| Compound | Symmetry | Method | Result |
|---|---|---|---|
| CdGaPS | R3m | the study of doping limits (r²SCAN, against HSE06's band edges) | n-type doping limit below the CBM -0.088 eV; Fermi-level limit for hole doping, measured upward from the top of the valence band 0.45 eV |
| ZrMgO₃ | R3c | the study of doping limits (r²SCAN, against HSE06's band edges) | n-type doping limit below the CBM 0.99 eV; Fermi-level limit for hole doping, measured upward from the top of the valence band 2.21 eV |
| Ag2Mo2O7 | P-1 | the study of doping limits (r²SCAN, against HSE06's band edges) | n-type doping limit below the CBM 1.14 eV |
| C₆ON₄ | P2₁/c | the study of doping limits (r²SCAN+rVV10, against HSE06's band edges) | n-type doping limit below the CBM 2.41 eV |
| Mg2HgTe3 | Cc | the study of doping limits (r²SCAN+rVV10, against HSE06's band edges) | n-type doping limit below the CBM 0.30 eV; Fermi-level limit for hole doping, measured upward from the top of the valence band 0.25 eV; larger of the n-type and p-type doping limits 0.30 eV |
| In₂Cu₂Te₃S | C2 | the study of doping limits (r²SCAN, against HSE06's band edges) | n-type doping limit below the CBM 0.09 eV; Fermi-level limit for hole doping, measured upward from the top of the valence band -0.24 eV; doping limit (lesser of n-type and p-type) -0.24 eV |
| Cu₂AgSbS₄ | I4̄2m | the study of doping limits (r²SCAN, against HSE06's band edges) | n-type doping limit below the CBM 0.029 eV; Fermi-level limit for hole doping, measured upward from the top of the valence band -0.72 eV |
| perovskite SrGeO₃ | - | the study of doping limits (r²SCAN, against HSE06's band edges) | n-type doping limit below the CBM -1.67 eV; Fermi-level limit for hole doping, measured upward from the top of the valence band 0.95 eV |
| GaCd₂CuTe₄ | I4̄2m | the study of doping limits (r²SCAN+rVV10, against HSE06's band edges) | n-type doping limit below the CBM 0.51 eV; Fermi-level limit for hole doping, measured upward from the top of the valence band 0.19 eV; larger of the n-type and p-type doping limits 0.51 eV |
| LuNaTe₂ | R3̄m | the study of doping limits (r²SCAN+rVV10, against HSE06's band edges) | n-type doping limit below the CBM -0.517 eV; Fermi-level limit for hole doping, measured upward from the top of the valence band -0.25 eV |
| double perovskite YBa₂SbO₆ | - | the study of doping limits (r²SCAN, against HSE06's band edges) | n-type doping limit below the CBM 1.68 eV; Fermi-level limit for hole doping, measured upward from the top of the valence band 0.78 eV |
| CsCaP | P4/nmm | the study of doping limits (r²SCAN, against HSE06's band edges) | n-type doping limit below the CBM -0.02 eV; Fermi-level limit for hole doping, measured upward from the top of the valence band -0.05 eV |
| Cu₂CaO₄ | I4₁/a | the study of doping limits (r²SCAN, against HSE06's band edges) | n-type doping limit below the CBM -1.551 eV; Fermi-level limit for hole doping, measured upward from the top of the valence band 0.58 eV |
| KSbTe₂ | R3̄m | the study of doping limits (r²SCAN+rVV10, against HSE06's band edges) | n-type doping limit below the CBM 0.27 eV; Fermi-level limit for hole doping, measured upward from the top of the valence band 0.26 eV |
| HgIn2O4 | Fd-3m | the study of doping limits (r²SCAN, against HSE06's band edges) | n-type doping limit below the CBM -1.51 eV; Fermi-level limit for hole doping, measured upward from the top of the valence band 1.93 eV |
| PbBiO₅As | C2/m | the study of doping limits (r²SCAN, against HSE06's band edges) | n-type doping limit below the CBM 1.30 eV; Fermi-level limit for hole doping, measured upward from the top of the valence band 2.04 eV |
| wurtzite GaN | - | the study of doping limits (r²SCAN, against HSE06's band edges) | n-type doping limit below the CBM -1.21 eV; Fermi-level limit for hole doping, measured upward from the top of the valence band 0.14 eV; doping limit (lesser of n-type and p-type) -1.21 eV |
| Nb₃InO₉ | P2₁ | the study of doping limits (r²SCAN+rVV10, against HSE06's band edges) | n-type doping limit below the CBM 0.08 eV; Fermi-level limit for hole doping, measured upward from the top of the valence band 2.35 eV |
| CdAs₂ | I4₁22 | the study of doping limits (r²SCAN, against HSE06's band edges) | n-type doping limit below the CBM -0.44 eV; Fermi-level limit for hole doping, measured upward from the top of the valence band 0.03 eV |
| BiLaOTe₂ | P4/nmm | the study of doping limits (r²SCAN+rVV10, against HSE06's band edges) | n-type doping limit below the CBM -0.16 eV |
| GeTe₂O₆ | P2₁/c | the study of doping limits (r²SCAN, against HSE06's band edges) | n-type doping limit below the CBM 1.09 eV; Fermi-level limit for hole doping, measured upward from the top of the valence band 1.84 eV |
| Sn4SeBr6 | Cm | the study of doping limits (r²SCAN+rVV10, against HSE06's band edges) | n-type doping limit below the CBM 1.40 eV |
| B3 MgTe | - | the study of doping limits (r²SCAN+rVV10, against HSE06's band edges) | n-type doping limit below the CBM -0.04 eV; Fermi-level limit for hole doping, measured upward from the top of the valence band 0.31 eV; doping limit (lesser of n-type and p-type) -0.04 eV |
| SnBeAg₂S₄ | I4̄2m | the study of doping limits (r²SCAN+rVV10, against HSE06's band edges) | n-type doping limit below the CBM 0.142 eV; Fermi-level limit for hole doping, measured upward from the top of the valence band -0.03 eV |
| SnScCuS₃ | Cmc2₁ | the study of doping limits (r²SCAN, against HSE06's band edges) | n-type doping limit below the CBM 1.20 eV; Fermi-level limit for hole doping, measured upward from the top of the valence band 0.15 eV |
| BeAg₂SiTe₄ | I4̄ | the study of doping limits (r²SCAN+rVV10, against HSE06's band edges) | n-type doping limit below the CBM 1.054 eV; Fermi-level limit for hole doping, measured upward from the top of the valence band -0.15 eV |
| alpha-P₄S₃ | - | the study of doping limits (r²SCAN+rVV10, against HSE06's band edges) | n-type doping limit below the CBM 0.33 eV |
| KLiMgTe2 | I-4m2 | the study of doping limits (r²SCAN, against HSE06's band edges) | n-type doping limit below the CBM 0.614 eV; Fermi-level limit for hole doping, measured upward from the top of the valence band 0.56 eV |
| YSF | Cmcm | the study of doping limits (r²SCAN, against HSE06's band edges) | n-type doping limit below the CBM -0.02 eV |
| CdHg₂Te₃ | Cc | the study of doping limits (r²SCAN+rVV10, against HSE06's band edges) | n-type doping limit below the CBM -0.42 eV; Fermi-level limit for hole doping, measured upward from the top of the valence band -0.32 eV |
| ErSiO | R3̄m | the study of doping limits (r²SCAN, against HSE06's band edges) | n-type doping limit below the CBM -0.22 eV; Fermi-level limit for hole doping, measured upward from the top of the valence band -0.49 eV |
| PbBaCl₂F₂ | P4mm | the study of doping limits (r²SCAN, against HSE06's band edges) | n-type doping limit below the CBM 1.19 eV; Fermi-level limit for hole doping, measured upward from the top of the valence band 0.66 eV; larger of the n-type and p-type doping limits 1.19 eV |